compound & case & method & remark & solute binding energy relative to a substitutional site in bulk Ru, negative if bound [eV] \\
\hline
Co at the Σ7 (0001) twist grain boundary in hcp Ru & one solute per 1.33 nm² of GB, occupying the most loosely packed Ru site & DFT-r2SCAN & this method missed its lab check & -0.33 \\